Computed values

crystal	symmetry	system	theory	remark	result
Hf2ZrZnP	Cmc21	-	GAM	doubtful: it relaxed to a cell whose proportions differ from the given one's by over 8%	formation energy -0.36 eV/atom
(1 1 0) Sr₂Mn₂SnO₈ surface	C2/m	10.4 Å film	HISS	-	largest spin moment on one atom 2.780 μB